PET-MAD-S 1.6 (machine-learned potential) run on WPt₉In₂ [P4/mmm] finished: GH = 75.88 GPa, E_VRH = 200.4 GPa, elastic stiffness coefficient c11 = 281.8 GPa, elastic stiffness coefficient c12 = 145.2 GPa, elastic stiffness coefficient c13 = 139.3 GPa, elastic stiffness coefficient c33 = 267.7 GPa
PET-OMat-S (machine-learned potential) run on HfIr₅Al₄ [P4/mmm] finished: GH = 107.5 GPa, E_VRH = 278.1 GPa, elastic stiffness coefficient c11 = 398.4 GPa, elastic stiffness coefficient c12 = 116.6 GPa, elastic stiffness coefficient c13 = 152.6 GPa, elastic stiffness coefficient c33 = 377.7 GPa